Formula; Symmetry; System; Functional; Remark; Result
Hf₂MoTiO₈; P4̄m2; -; DFT-PBEsol; doubtful; max. atomic spin moment ms 1.601 μB
SnGeSi; Cm; (001)-plane biaxial strain: +1.6%; DFT-PBE; -; "maximum first-shell bond length around silicon 2.639 Å; perpendicular strain ε⊥ along the (001) normal -0.982 %"
NbTaSi₂; P4/mmm; -; PET-MAD-S 1.6 (machine-learned potential); -; mean atomic volume 16.7 A^3/atom
Al2In2BiAs2Sb; Pmm2; -3% uniaxial strain along [010]; DFT-PBE; -; mean atomic volume 30.0 A^3/atom
La3ScAl2O9; P4/mmm; -; PET-OMat-S (machine-learned potential); -; compression modulus 177 GPa
LaTaTe; P4/nmm; at 4 GPa; DFT-PBE; -; "a 3.963 Å; unit cell dimension c 10.56 Å; D_calc 8.964 g/cm3; average nearest-neighbor distance 3.019 Å; minimum distance from La to its nearest neighbors 3.128 Å; maximum first-shell bond length around lanthanum 3.963 Å"
Ge₂SbAuTe₅; P3m1; -; DFT-PBEsol; -; average DOS within approximately ±0.2 eV of the Fermi level 0.580 states/eV per atom
InNiBr₃; Pnma; -; DFT-PBE; -; max. atomic spin moment ms 1.369 μB